Simulation summary

formula & case & theory & remark & result \\
\hline
amorphous In-Zn oxide (In:Zn = 1:2) & In atom (bonded to 6 O; 3.48 Å from the defect) at an O vacancy (charge +2; the missing O was bonded to 4 In; nearest metals In at 2.4 Å, In at 2.4 Å, In at 2.5 Å, In at 2.7 Å and Zn at 3.0 Å) & DFT (r2SCAN) & such values missed their lab check, which had only other elements; a learned potential made the glass; the structure isn't a minimum in HSE06 & quadrupole coupling C_Q of ¹¹⁵In 239 MHz; field-gradient asymmetry η 0.84 \\
wurtzite-phase GaN (0001) layer between two grounded Si-terminated CoSi2 (111) contacts & monodomain film of 8 cation layers, CoSi2 in the fluorite structure strained to match it, abrupt interfaces & LDA on r²SCAN+rVV10 geometries & the same calculation in r2SCAN+rVV10 missed its lab check; an electrode reconstructed; a band edge is near the Fermi level in r2SCAN+rVV10, so carriers may spill into the film; includes any change in the interface's bonding & change in the electron barrier on polarization switching (pointing away from the electrode minus toward it) -0.82 eV \\